wurtzite GaN, substitutional Tc on the Ga site, charge +1, spin 1/2, about Cs symmetry, nucleus: Ga with 4 N at 1.93 to 1.97 Å, 3.26 Å from the atom with the most spin, mean of 2 alike / PBEsol on HSE06 geometries (remark: the isotropic part lacks core polarization) / isotropic hyperfine parameter a(⁶⁹Ga): 5.78 MHz / Ga-69 dipolar hyperfine constant A_dip (A∥ = A_iso + 2A_dip): 1.31 MHz